Calculated properties

With ωB97M-V/SMD//B3LYP-D4 with 12 explicit outer waters, we obtain for the aqueous equilibrium [Cd(C4H5O6)(H2O)6]⁺ ⇌ [Cd(C4H4O6)(H2O)5] + H2O + H⁺ (ligand, in any protonation state: L-tartrate) (remark: this method missed its lab check; the method's mean absolute error on like measurements is 1.6 log units) a pKa value at 25 °C of 2.6 and a standard Gibbs free energy of reaction at 25 °C of 15.0 kJ mol⁻¹.
With ωB97M-V/SMD//B3LYP-D4 with 12 explicit outer waters plus a DLPNO-CCSD(T) correction found without them, we obtain for the aqueous equilibrium [Au(C2H5NO2)(OH)(H2O)2]²⁺ ⇌ [Au(C2H4NO2)(OH)(H2O)]⁺ + H2O + H⁺ (ligand, in any protonation state: glycinate) (remark: the same calculation in ωB97M-V/SMD missed its lab check; the method's mean absolute error on like measurements is 1.9 log units; a structure keeps a stray imaginary mode) a pKa value at 25 °C of -5.0.
Calculations on the acid dissociation [Pb(C2O4)(H2O)2] ⇌ [Pb(C2O4)(OH)(H2O)]⁻ + H⁺ in water (ligand, in any protonation state: oxalate) with DLPNO-CCSD(T)/CBS//B3LYP-D4 plus ωB97M-V/SMD solvation with no outer waters and a literature proton hydration energy (remark: the same calculation in ωB97M-V/SMD missed its lab check; the method's mean absolute error on like measurements is 4.4 log units) yield a pKa value at 25 °C of 11.3.
Calculations on the aqueous equilibrium [Ca(C2H4NO2)(H2O)5]⁺ + H2O ⇌ [Ca(C2H4NO2)(OH)(H2O)5] + H⁺ (ligand, in any protonation state: glycinate) with r2SCAN-D4/SMD//B3LYP-D4 with no outer waters and a literature proton hydration energy (remark: the same calculation in ωB97M-V/SMD missed its lab check; the method's mean absolute error on like measurements is 4.0 log units) yield a pKa value at 25 °C of 15.5.